Y3Sc4N7 (I4mm), Zr substituting for Sc (site 1 of 4), 5% Zr by DFT (r2SCAN) → lattice constant a 3.324 Å, lattice constant c 32.68 Å, mean distance from the doped site to its 6 nearest neighbours 2.293 Å, change in volume per atom -0.005 %